First-principles data

ThNi5 [P6/mmm], (30-31) surface; r2SCAN; surface energy 2.15 J/m²
Hf3C2 (103) surface [#70]; r2SCAN; surface energy 2.06 J/m²
Ni2SbTe2 (0001) surface [#194]; RPBE; adsorption energy of C by RPBE 4.83 eV; adsorption energy of O by RPBE 2.22 eV; adsorption energy of C less that of O by RPBE 2.61 eV
CoSi4 [#166]; r2SCAN; net moment 0.00 μB per atom
Ni16GaSi31H [Cm], no spin; r2SCAN; density 4.94 g/cm³; cohesive energy 4.89 eV/atom; states at Fermi level 0.277 per eV per atom
Zn2HgGe3I12 [#6], Ga_{Ge} center; the study of a defect (r2SCAN+rVV10, against HSE06's band edges, with one trapped carrier's self-interaction removed); dopant's formation energy in mid-gap 0.78 eV
K2Ba10Si4O19 [P4/m]; r2SCAN; volume 17.2 Å³ per atom
GaInN2 [#156]; r2SCAN; volume 13.4 Å³ per atom
Sr14NaB5N15 [#83]; r2SCAN; density 4.13 g/cm³; energy above competing phases 44 meV/atom; cohesive energy 4.73 eV/atom; states at Fermi level 0.10 per eV per atom
Zr2ScBa2N3 [#129]; r2SCAN; bulk modulus 41 GPa
CuTa16S4 [#111]; r2SCAN; volume 17.4 Å³ per atom
Hf8Tl3Pb3B4Bi2 [#25], nonmagnetic calculation; r2SCAN+rVV10; volume 21.4 Å³ per atom
K3SbO [#8]; r2SCAN+rVV10; density 2.83 g/cm³; energy above competing phases 11 meV/atom; cohesive energy 2.76 eV/atom
BiNiF6 [P-1]; r2SCAN; shear modulus 21 GPa; Young's modulus 44 GPa
Ir3Zr5C (21-32) surface [#193]; r2SCAN (remark: perhaps lowered by a distortion); surface energy 1.95 J/m²
Ca2ScSbN4 [P2/c]; r2SCAN+rVV10; bulk modulus 160 GPa
K2Pb(OH)6 [R-3]; r2SCAN+rVV10; volume 10.6 Å³ per atom
perovskite caesium calcium hydride; an estimate of Ce³⁺'s light (r2SCAN+U ΔSCF and a learned potential's force constants); estimated Stokes shift of Ce³⁺ 0.25 eV; estimated width of each of Ce³⁺'s two emission bands at 300 K 307 meV
MoBi12Sb11Te36 [#1]; HSE06; calculated band gap 0.61 eV
Ga2Be7Cd31S40 (01-1) surface [#1]; r2SCAN; surface energy 0.59 J/m²
W2Ti3N6 [#186]; a learned potential, on a structure that the potential relaxed and DFT didn't; volume by a learned potential, on a structure that it relaxed and DFT didn't 10.06 Å³ per atom; formation energy by a learned potential, on a structure that it relaxed and DFT didn't -0.936 eV per atom; energy above rivals by a learned potential, on a structure that it relaxed and DFT didn't 214 meV per atom
Wadsley–Roth Nb9O25P [#82]; r2SCAN; net moment 0.00 μB per atom
Al5AsP4 (510) surface [#36]; r2SCAN; surface energy 0.88 J/m²
CuGeAsSe [R3m]; r2SCAN; shear modulus 32 GPa; Young's modulus 82 GPa